Computed values

r²SCAN predicts that Co2TbB2 (I4/mmm, #139) has an average QTAIM charge of Tb of 1.66 e, an average QTAIM charge of Co of -0.21 e and an average QTAIM charge of B of -0.62 e.
r2SCAN+rVV10 predicts that YbCa2SbBr3 (P4/mmm, #123) has an average QTAIM charge of Ca of 1.49 e, an average QTAIM charge of Yb of 1.47 e, an average QTAIM charge of Sb of -1.93 e and an average QTAIM charge of Br of -0.84 e.
r²SCAN predicts that Zn2K3O4 (C2/c, #15) has an average QTAIM charge of K of 0.82 e, an average QTAIM charge of Zn of 1.25 e and an average QTAIM charge of O of -1.24 e.
r²SCAN gives Ru2LaB2 (I4/mmm, #139) an average QTAIM charge of La of 1.63 e, an average QTAIM charge of Ru of -0.45 e and an average QTAIM charge of B of -0.36 e.
r2SCAN+rVV10 gives ReSbOF10 (Cmmm, #65) an average QTAIM charge of Re of 3.38 e, an average QTAIM charge of Sb of 3.39 e, an average QTAIM charge of O of -0.56 e and an average QTAIM charge of F of -0.62 e.
r²SCAN predicts that Bi2CrTi4 (I4/mcm, #140) has an average QTAIM charge of Ti of 1.05 e, an average QTAIM charge of Cr of -1.74 e and an average QTAIM charge of Bi of -1.24 e.
r²SCAN gives ZrNbGe (P4/nmm) an average QTAIM charge of Zr of 1.32 e, an average QTAIM charge of Nb of 0.41 e and an average QTAIM charge of Ge of -1.73 e.
r²SCAN predicts that Zn4Au5Ag2 (P-1, #2) has an average QTAIM charge of Ag of 0.04 e, an average QTAIM charge of Au of -0.43 e and an average QTAIM charge of Zn of 0.52 e.
r2SCAN+rVV10 predicts that ScAgBaSe3 (Cmcm, #63) has an average QTAIM charge of Ag of 0.14 e, an average QTAIM charge of Ba of 1.45 e, an average QTAIM charge of Sc of 1.82 e and an average QTAIM charge of Se of -1.13 e.
r²SCAN predicts that Zn6AuCu (P-1, #2) has an average QTAIM charge of Cu of -0.19 e, an average QTAIM charge of Au of -0.88 e and an average QTAIM charge of Zn of 0.18 e.
r²SCAN predicts that GaCe (Cmcm, #63) has an average QTAIM charge of Ce of 1.22 e and an average QTAIM charge of Ga of -1.22 e.
r²SCAN gives NiRh2 (P4/nmm) an average QTAIM charge of Ni of 0.10 e and an average QTAIM charge of Rh of -0.05 e.
r²SCAN gives La3Co2Cu4 (C2/m) an average QTAIM charge of La of 1.39 e, an average QTAIM charge of Co of -0.67 e and an average QTAIM charge of Cu of -0.71 e.
r²SCAN predicts that Sn3NbTi12 (Pmmm, #47) has an average QTAIM charge of Ti of 0.59 e, an average QTAIM charge of Nb of -1.66 e and an average QTAIM charge of Sn of -1.80 e.
r²SCAN predicts that Ni13Ir3 (Amm2) has an average QTAIM charge of Ni of 0.11 e and an average QTAIM charge of Ir of -0.47 e.
r²SCAN predicts that ZnLaF5 (C2/c, #15) has an average QTAIM charge of La of 2.39 e, an average QTAIM charge of Zn of 1.54 e and an average QTAIM charge of F of -0.78 e.
r²SCAN gives GaMoNb14 (P4/mmm, #123) an average QTAIM charge of Nb of 0.11 e, an average QTAIM charge of Mo of -0.65 e and an average QTAIM charge of Ga of -0.86 e.
r2SCAN+rVV10 predicts that C16H13ClO2S (P-1, #2) has an average QTAIM charge of C of 0.03 e, an average QTAIM charge of H of 0.07 e, an average QTAIM charge of O of -1.24 e, an average QTAIM charge of S of 1.38 e and an average QTAIM charge of Cl of -0.26 e.
r²SCAN predicts that Ag3O8C2 (P2_1/c, #14) has an average QTAIM charge of Ag of 1.20 e, an average QTAIM charge of C of 2.38 e and an average QTAIM charge of O of -1.04 e.
r²SCAN predicts that HoLi3Sb2 (P-3m1, #164) has an average QTAIM charge of Li of 0.86 e, an average QTAIM charge of Ho of 1.67 e and an average QTAIM charge of Sb of -2.12 e.
r²SCAN predicts that Au3AgBa3 (Imm2, #44) has an average QTAIM charge of Ba of 1.26 e, an average QTAIM charge of Ag of -0.53 e and an average QTAIM charge of Au of -1.08 e.
r2SCAN+rVV10 predicts that C12H16Cl4N2Pd (C2/m, #12) has an average QTAIM charge of N of -1.37 e, an average QTAIM charge of H of 0.15 e, an average QTAIM charge of Pd of 0.67 e, an average QTAIM charge of C of 0.17 e and an average QTAIM charge of Cl of -0.58 e.
r²SCAN gives MgCa4Ba3 (P4/mmm, #123) an average QTAIM charge of Ba of 0.49 e, an average QTAIM charge of Ca of 0.08 e and an average QTAIM charge of Mg of -1.79 e.
r²SCAN predicts that MnY6Ge2S14 (P3, #143) has an average QTAIM charge of Y of 2.05 e, an average QTAIM charge of Mn of 1.22 e, an average QTAIM charge of Ge of 1.44 e and an average QTAIM charge of S of -1.17 e.
r²SCAN gives Zn8Rh2Ni (Immm, #71) an average QTAIM charge of Ni of -0.34 e, an average QTAIM charge of Rh of -0.79 e and an average QTAIM charge of Zn of 0.24 e.
r2SCAN+rVV10 gives NpCCl (C2/m) an average QTAIM charge of Np of 1.84 e, an average QTAIM charge of C of -1.12 e and an average QTAIM charge of Cl of -0.72 e.
r²SCAN predicts that NaAg2YF6 (C2/m) has an average QTAIM charge of Na of 0.91 e, an average QTAIM charge of Ag of 0.77 e, an average QTAIM charge of Y of 2.37 e and an average QTAIM charge of F of -0.80 e.
r²SCAN gives Zr12In3Sb (Pmmm) an average QTAIM charge of Zr of 0.54 e, an average QTAIM charge of In of -1.59 e and an average QTAIM charge of Sb of -1.71 e.
r2SCAN+U predicts that FeCrV4O12 (C2) has an average QTAIM charge of Fe of 1.96 e, an average QTAIM charge of Cr of 1.95 e, an average QTAIM charge of V of 2.25 e and an average QTAIM charge of O of -1.07 e.
r²SCAN predicts that Mo2V5Ta (I4/mmm, #139) has an average QTAIM charge of Ta of -0.26 e, an average QTAIM charge of V of 0.40 e and an average QTAIM charge of Mo of -0.86 e.
r2SCAN+rVV10 gives ThAgTlBr6 (P-31c, #163) an average QTAIM charge of Tl of 0.72 e, an average QTAIM charge of Ag of 0.54 e, an average QTAIM charge of Th of 2.46 e and an average QTAIM charge of Br of -0.62 e.
r2SCAN+U gives NiMgO2 (P4/mmm, #123) an average QTAIM charge of Mg of 1.75 e, an average QTAIM charge of Ni of 1.26 e and an average QTAIM charge of O of -1.50 e.